Simulation summary

Within r2SCAN, BaSr<sub>2</sub>CaAu in #123 is found to have an electrons per atom (filled shells, Ba 5p) of 6.0, a band centre from the Fermi level (filled shells, Ba 5p) of -14.84 eV, an electrons per atom (filled shells, Au 5d) of 9.9 and a band centre from the Fermi level (filled shells, Au 5d) of -4.94 eV.
K<sub>6</sub>U<sub>5</sub>O<sub>15</sub>(AsO<sub>4</sub>)<sub>2</sub> in #14 was studied in r2SCAN shifted to the HSE06 gap, where its refractive index at long wavelengths equals 1.82, its electronic permittivity equals 3.32, its refractive index at 589 nm equals 1.86, its birefringence at long wavelengths equals 0.078, its birefringence at 589 nm equals 0.059 and its Abbe number equals 26.
Within r2SCAN, Y2OS2 in P21/c is found to have an electron density of states mass of 5.3 m_e, an effective density of conduction states at 300 K of 3e+20 per cm³, a distance to the next conduction band of 0.00 eV, a hole mass of 1.2 m_e, a hole density of states mass of 1.4 m_e and an effective density of valence states at 300 K of 4.3e+19 per cm³.
InVO<sub>2</sub>(SeO<sub>3</sub>)<sub>2</sub> in #6 was studied in r2SCAN, where its quadrupole coupling size (V) equals 8.43 MHz and its highest NQR line (V) equals 1.71 MHz.